DFT results

BaSrPtGe in R3m, gallium-on-germanium substitution, on 1 of 7 sublattice sites / PBEsol+SOC / electronic density of states near the Fermi level (within about 0.4 eV) 0.780 states/eV per atom
ordered NbW0.5Mo0.5S4 in Pm, antimony-on-niobium substitution (site 1 of 2), on 1 of 4 sublattice sites / rev-vdW-DF2 / electronic density of states near the Fermi level (within about 0.4 eV) 0.388 states/eV per atom
Y3GeTe2 in Immm, neutral tellurium vacancy, 30 atoms/cell / r2SCAN / electronic density of states near the Fermi level (within about 0.4 eV) 0.355 states/eV per atom
SrRhAl4Si2 in P4/mmm / PBEsol / electronic density of states near the Fermi level (within about 0.4 eV) 0.243 states/eV per atom
infinite-layer CaCuO2 / rev-vdW-DF2+U / electronic density of states near the Fermi level (within about 0.4 eV) 0.173 states/eV per atom
D022 TiAl3 in I4/mmm, copper-on-aluminum substitution (site 1 of 2), on 1 of 27 sublattice sites / HSE06 / electronic density of states near the Fermi level (within about 0.4 eV) 0.392 states/eV per atom
Ca3Mg2Ag in C2/m, neutral magnesium vacancy (next to 2 Ag, 8 Ca and 4 Mg), 36 atoms/cell / LDA / electronic density of states near the Fermi level (within about 0.4 eV) 0.789 states/eV per atom
ordered WVS2.5Te1.5 in P3m1 / r2SCAN+rVV10 / electronic density of states near the Fermi level (within about 0.4 eV) 0.292 states/eV per atom / spin polarisation of the electronic states near the Fermi level 9.10 % / maximum spin magnetic moment on a single atom 1.220 Bohr magnetons
LuAuIn in P31m, Cd substituting for Au (next to 3 In and 6 Lu), 1 in 9 / HISS / electronic density of states near the Fermi level (within about 0.4 eV) 0.204 states/eV per atom
Nb5Pt4Cu in P4/mmm, neutral copper vacancy, 40 atoms/cell / PBEsol (remark: doubtful) / electronic density of states near the Fermi level (within about 0.4 eV) 0.784 states/eV per atom
NbW3S7Se in Cm, antimony-on-sulfur substitution (site 4 of 7), on 1 of 14 sublattice sites / r2SCAN-L / electronic density of states near the Fermi level (within about 0.4 eV) 0.288 states/eV per atom
TiNbWN3 in P3m1, neutral nitrogen vacancy (next to 3 Nb and 3 W), 24 atoms/cell / r2SCAN / electronic density of states near the Fermi level (within about 0.4 eV) 0.472 states/eV per atom
rock-salt HfN in Fm-3m, Pt substituting for Hf, 1 in 16 / HSE06 / electronic density of states near the Fermi level (within about 0.4 eV) 0.240 states/eV per atom
cubic BaNbO3 / WC / electronic density of states near the Fermi level (within about 0.4 eV) 0.252 states/eV per atom
Mg6IrPd2 in P-3m1 / PBEsol / electronic density of states near the Fermi level (within about 0.4 eV) 0.347 states/eV per atom
ordered Pt2AgSe3.5S0.5 in C2, widely separated impurity pair / GFN1-xTB (tight binding) / electronic density of states near the Fermi level (within about 0.4 eV) 0.493 states/eV per atom / defect–defect interaction energy (negative if attractive) 0.024 eV
SrNiCuZn in R3m / PBEsol / electronic density of states near the Fermi level (within about 0.4 eV) 0.500 states/eV per atom
6H-BaFeO3, lanthanum-on-barium substitution (site 2 of 2), on 1 of 6 sublattice sites / r2SCAN / electronic density of states near the Fermi level (within about 0.4 eV) 0.261 states/eV per atom / spin polarisation of the electronic states near the Fermi level -93.20 % / M_tot per cell 19 Bohr magnetons / maximum spin magnetic moment on a single atom 3.774 Bohr magnetons
TiSi4TaC6 in P3m1 / optB88-vdW / electronic density of states near the Fermi level (within about 0.4 eV) 0.179 states/eV per atom
Nb2CSe2 in P-3m1, neutral interstitial niobium, 35 atoms/cell / r2SCAN+SOC / electronic density of states near the Fermi level (within about 0.4 eV) 0.418 states/eV per atom
Cs2OsCl4Br2 in I4/mmm / r2SCAN / electronic density of states near the Fermi level (within about 0.4 eV) 0.362 states/eV per atom / spin polarisation of the electronic states near the Fermi level -99.39 % / maximum spin magnetic moment on a single atom 1.539 Bohr magnetons
Ga2AlAs2P in F222 / OFR2 / electronic density of states near the Fermi level (within about 0.4 eV) 0.331 states/eV per atom
Mg5Sc4 in I4/mmm / HSE06 / electronic density of states near the Fermi level (within about 0.4 eV) 0.657 states/eV per atom / Hill shear modulus 20.27 GPa / polycrystalline Young's modulus (Hill) 53.16 GPa / C11 98.57 GPa / C12 9.30 GPa / C13 29.90 GPa
ScCoBN in P4/nmm, bismuth-on-scandium substitution, on 1 of 8 sublattice sites / HSE06 / electronic density of states near the Fermi level (within about 0.4 eV) 0.124 states/eV per atom
Zr7C2N5 in P-1, sulfur-on-nitrogen substitution (site 1 of 3), on 1 of 10 sublattice sites / HSE06 / electronic density of states near the Fermi level (within about 0.4 eV) 0.251 states/eV per atom
Ru2FeAl in P4/mmm, Hg substituting for Al, 1 in 8 / r2SCAN / electronic density of states near the Fermi level (within about 0.4 eV) 0.666 states/eV per atom / spin polarisation of the electronic states near the Fermi level 13.15 % / M_tot per cell 26.41 Bohr magnetons / maximum spin magnetic moment on a single atom 2.977 Bohr magnetons
V2MoGe6 in C222, neutral vanadium antisite on the germanium site (next to 5 Ge, 3 Mo and 2 V), 36 atoms/cell / PBEsol / electronic density of states near the Fermi level (within about 0.4 eV) 0.508 states/eV per atom
Sc3SiC in Pm-3m, neutral oxygen interstitial, 40 atoms/cell / GAM (remark: doubtful: the cells may differ in a second way, such as a distortion that only some of them made, so their differences needn't come from the stated change) / electronic density of states near the Fermi level (within about 0.4 eV) 0.479 states/eV per atom
Ta2Pd9Zn in P4/mmm, neutral zinc antisite on the palladium site (site 2 of 4), 24 atoms/cell / HSE06 / electronic density of states near the Fermi level (within about 0.4 eV) 0.426 states/eV per atom
Sc4Pd2AgIn in R-3m / PBEsol / electronic density of states near the Fermi level (within about 0.4 eV) 0.816 states/eV per atom
YW4O12 in I4/mmm, neutral hydrogen interstitial, 34 atoms/cell / r2SCAN+SOC (remark: doubtful: a missing or small moment may come from starting with too little spin, or none) / electronic density of states near the Fermi level (within about 0.4 eV) 0.261 states/eV per atom
MgZr2N in R3m / vdW-DF / electronic density of states near the Fermi level (within about 0.4 eV) 0.652 states/eV per atom